r2SCAN predicts that Cu3Mo2O9 in Pnma has a formation energy of -1.51 eV atom⁻¹. PBE gives Cu2FeNbS4 in P-42m a formation energy of -0.56 eV atom⁻¹. r2SCAN+rVV10 predicts that Sb2AsTe2 in C2/m has a formation energy of -0.05 eV atom⁻¹. r2SCAN predicts that orthorhombic KBaRuO₄ in Cmcm has a formation energy of -1.91 eV atom⁻¹.